Computed values

Task: estimate the r²SCAN result for a (11-20)-oriented surface of ordered CdS0.2Se0.6Te0.2 (#160) (8.6 Å film).
Answer: surface energy per unit area 0.31 J/m^2

Q: What does GGA-PBEsol give for As_Al^0 (site 2 of 2) in ordered In0.75Al0.25As (#6) (32-atom cell, from the pure elements) (remark: doubtful)?
A: The defect formation energy is 1.74 eV.

Q: What does HSE give for PdK4As2 (#166)?
A: The density of states within about 0.2 eV of the Fermi energy is 0.263 states/eV per atom.

Q: What does HSE06+D3 give for a sheet of ZrPtSSe3 (Cm) (1 layer) (remark: doubtful)?
A: The conduction band minimum below the vacuum level is 4.56 eV.

Q: What does HSE give for a neutral Ge vacancy in SrRhGeSi2 (I4mm) (25-atom cell)?
A: The density of states within about 0.4 eV of the Fermi energy is 0.337 states/eV per atom.

Task: estimate the HSE result for Zn_Ge in tetragonal MoGe2 (1 in 18) (remark: doubtful: the average over energy may be far from the value at the Fermi level itself, and can even change the other way).
Answer: density of states within about 0.4 eV of the Fermi energy 0.259 states/eV per atom

Q: What does r²SCAN give for a (10-11)-oriented surface of SnBr2 (#176) (8.1 Å film)?
A: The average distance from each atom to its closest neighbor is 2.706 angstrom, the vertical distance between the film's topmost and bottommost nuclei is 8.160 angstrom and the shortest interatomic contact is 2.624 angstrom.

Q: What does GGA-PBEsol give for a (0001)-oriented film of Y2Mg4Ca3 (about 10 Å thick (on the ordered crystal's own axes), with Na for the outermost Ca)?
A: The workfunction is 2.77 eV.

Task: estimate the r²SCAN result for Mn_V (site 1 of 3) in Rh4RuV3 (#38) (1 in 12).
Answer: spin polarisation of the electronic states near the Fermi level 5.22 % and largest atomic spin magnetic moment 3.632 μ_B

Q: What does HSE give for Sn_Bi in BiCu2O4 (#15) (1 in 4)?
A: The density of states within about 0.4 eV of the Fermi energy is 0.104 states/eV per atom, the spin polarisation of the electronic states near the Fermi level is 73.92 %, the M_tot per cell is 5 μ_B and the largest atomic spin magnetic moment is 0.700 μ_B.

Q: What does MGGAC give for WO3 (P4/nmm)?
A: The calculated largest gap near EF is 1.080 eV and the calculated ε(lowest unoccupied) − ε(highest occupied) is 1.080 eV.
In experiments on WO3 (P21/c), the band gap is 2.7 eV (indirect).

Task: estimate the SevenNet-0 (machine-learned potential) result for ZrScS3 (#188).
Answer: G_VRH 25.72 GPa, Hill Young's modulus EH 61.78 GPa, elastic stiffness c11 57.63 GPa, elastic stiffness c12 19.70 GPa, elastic stiffness c13 13.56 GPa and elastic stiffness c33 109.8 GPa